Simulation summary

When Cu on Si's site in α-quartz SiO2 (space group P3221) (net spin 2 μB at charge -1 and 1 μB at charge -2) is calculated with DFT-HSE06, the ΔQ (-1/-2) is 2.43 amu^½ Å and the maximum atomic displacement between charge states -1 and -2 is 0.25 angstrom.